Simulation summary

Task: estimate the PBE+D3(BJ) result for a two-dimensional (2D) nanosheet of monoclinic AsPTe3 (#12) (3L).
Answer: computed minimum vertical band gap 0.527 eV

Task: estimate the PBE result for a neutral Mo vacancy defect in trigonal WMoSSe3 (#156) (relative to the pure elements, supercell of 24 atoms) (remark: doubtful: it includes the strain energy of another functional's geometry).
Answer: formation enthalpy 5.52 eV

Q: What does PBE give for a Se substitutional on As (next to 1 Sn and 3 Zn) in rhombohedral ZnSnAs2 (zinc tin arsenide) (#160) (12.5% Se-doped) (remark: doubtful)?
A: The electronic density of states near the Fermi level (within about 0.4 eV) is 0.174 states/eV per atom.

Q: What does PBEsol give for L12 AlFe3 (Pm-3m)?
A: The electronic density of states near the Fermi level (within about 0.2 eV) is 0.614 states/eV per atom, the average Fermi velocity is 2.818 10⁵ m/s, the electron spin polarization in an energy window around E_F is -13.09 % and the highest spin moment of any atom is 2.276 μ_B.
Experimentally, AlFe3 (phase not stated) has an ordered moment of 1.46 μB (for Fe, Fe_A site, simple-cubic sublattice, neutron diffraction).

Task: estimate the LDA result for Nb substituting for Ta in TaMoC2 (P-6m2) (25% Nb).
Answer: electronic density of states near the Fermi level (within about 0.4 eV) 0.524 states/eV per atom

Task: estimate the MACE-MPA-0 (machine-learned potential) result for orthorhombic Ta2Mo3 (010) (#69) (6.9 Å thick film).
Answer: surface energy 2.65 J m⁻²

Q: What does PBE give for tetragonal BaCoNiAs2 (100) (#119) (4.0 Å thick film)?
A: The electron work function is 4.25 eV.

Task: estimate the PBE result for the (001) surface plane of osbornite (titanium nitride) (12.6 Å thick film).
Answer: electronic density of states near the Fermi level (within about 0.2 eV) 0.352 states/eV per atom

Task: estimate the r²SCAN result for orthorhombic MoWSi4 (100) (#65) (4.5 Å thick film).
Answer: electron work function 4.21 eV

Task: estimate the PBE result for rhombohedral Ga5PAs4 (#160).
Answer: lattice constant a 4.028 angstrom and unit cell dimension c 49.34 angstrom

Task: estimate the LDA result for tetragonal In2GaAs3 (100) (#119) (8.4 Å thick film).
Answer: IP 5.05 eV

Q: What does MACE-MPA-0+D3(BJ) (machine-learned potential) give for a S substitutional on Se in β-indium monoselenide (#194) (1/16 substitution)?
A: The substitution energy is -0.17 eV.

Q: What does rev-vdW-DF2 give for beta-silicon nitride (0001) (#176) (7.3 Å thick film) (remark: doubtful: it includes the strain energy of another functional's geometry)?
A: The surface energy is 2.94 J m⁻².
In the lab, Si3N4 (phase not stated) shows a mean surface energy of 1.8 J/m² (clean powder).

Q: What does PBE give for a slab model of the (110) surface of HfVO4 (thickness ≈ 7 Å, indexed as {100} in the underlying tetragonal cell, S substituted for the outermost O)?
A: The magnetic moment is 0.17 μ_B/atom.

Task: estimate the PBEsol result for a neutral B vacancy defect in orthorhombic BAlAsSb (#25) (32-atom supercell).
Answer: electronic density of states near the Fermi level (within about 0.4 eV) 0.204 states/eV per atom

Task: estimate the PBE result for a neutral O vacancy (site 1 of 2) in ScSi2TaO8 (I-4m2) (36-atom cell).
Answer: maximum host-atom displacement 0.224 angstrom

Task: estimate the PBEsol result for the (11-20) surface of Mg3ZnO4 (R-3m) (7.5 Å film).
Answer: CBM depth below vacuum 3.33 eV

Task: estimate the PBE result for zinc-blende SiGe (110) (H-terminated 6.0 Å slab).
Answer: surface energy γ relative to the bulk crystal and gas-phase H2 0.209 J m⁻²

Task: estimate the PBEsol result for a slab model of the (001) surface of TiO2 (titanium dioxide) (~9 Å thick).
Answer: CBM depth below vacuum 4.00 eV

Task: estimate the LDA result for Li2Au5 (C2/m).
Answer: electronic density of states near the Fermi level (within about 0.2 eV) 0.280 states/eV per atom

Q: What does AM05 give for orthorhombic magnesium silicon nitride (100) (#33) (10.6 Å thick film) (remark: doubtful: it includes the strain energy of another functional's geometry)?
A: The surface energy is 2.07 J m⁻².

Q: What does LDA give for a slab model of the (11-20) surface of NaYF4 (sodium yttrium fluoride) (~8 Å thick ({110} of the parent cubic lattice), outermost Y replaced by Sc)?
A: The CBM depth below vacuum is 2.06 eV.

Q: What does GFN1-xTB (tight binding) give for Ge3Si7 (C2)?
A: The computed width of the largest electronic gap close to E_F is 0.359 eV and the computed HOMO-LUMO gap is 0.359 eV.
Measurements on Si0.70Ge0.30 (alloy, amorphous) find an optical gap of 1.5 eV (film, hydrogenated (a-Si1-xGex:H)).

Q: What does SevenNet-l3i5 (machine-learned potential) give for rhombohedral In3Ga2P4As (#160)?
A: The mean atomic volume is 24.8 Å3/atom.